Computed values

crystal, space group, theory, remark, formation enthalpy [eV/atom]
SnSSe, Pbcm, PET-OMat-S+D3(BJ) (machine-learned potential), -, -0.31
Hf2Co2Pt, P4/mbm, r2SCAN, -, -0.57
MgZn3Se4, Cm, vdW-DF, doubtful: it includes the strain energy of another functional's geometry, -0.92
Y3Lu3Al2N, Fmm2, PET-MAD-S 1.6 (machine-learned potential), -, -0.67